Simulation summary

| formula | symmetry | case | method | remark | result |
|---|---|---|---|---|---|
| Ni2PdPtSi2Ge2 | Pm, No. 6 | - | PBEsol | - | volume 14 Å³/atom |
| PdCs2I6 | I4/mmm, No. 139 | +1% biaxial strain in the (001) plane, other dimensions held | r2SCAN | doubtful | hole mass (harmonic mean over directions) 1.057 m_e |
| NiPtTi2Si2 | Pmn21, No. 31 | +1.5% biaxial strain in the (010) plane | PBEsol | - | lattice constant a 3.756 Å; lattice constant b 6.116 Å; lattice constant c 7.281 Å; density 8.055 g/cm³; mean distance to the nearest neighbour 2.444 Å; shortest distance from Ni to its first shell of neighbours 2.365 Å |
| SrBaHfZrO6 | P4/mmm | - | r2SCAN | - | formation energy -3.7 eV/atom |